Computed values

[rev-vdW-DF2] solid Bi(C10H21O)3 (C10H21O has SMILES CC(C)C([O-])(C(C)C)C(C)C), 4 formula units per primitive cell of the P21/c molecular crystal: mean Bi-O bond length = 2.101 Å, shortest intermolecular C-H contact = 2.66 Å, shortest intermolecular H-H contact = 2.15 Å, shortest intermolecular C-C contact = 3.57 Å, shortest intermolecular Bi-C contact = 3.81 Å